Calculated properties

We ran r2SCAN molecular dynamics on the recoil ejection of SiF from the surface of Si(100)-(2×1), with one Cl on each dimer atom, then modified (Cl replaced by F: 0.8 per nm²) (kick along the outward normal to the group SiF as a whole, which has 3 Si-Si bonds to the surface and whose Si lies 1.95 Å below the highest atom, 1.18 nm² cell at 0 K, one trajectory after a recoil of 8.288 eV) and found that its m(SiF) within the atomic spheres at t = 9.09 fs is 0.00 μB, its m(SiF) within the atomic spheres at t = 19.07 fs is 0.00 μB, its m(SiF) within the atomic spheres at t = 31.17 fs is 0.16 μB, its m(SiF) within the atomic spheres at t = 46.39 fs is 0.09 μB, its m(SiF) within the atomic spheres at t = 64.98 fs is 0.08 μB and its m(SiF) within the atomic spheres at t = 82.83 fs is 0.15 μB.